Computed values

Task: estimate the TASK result for RaAs2O6 (space group P-31m).
Answer: conduction-band effective mass 0.54 mₑ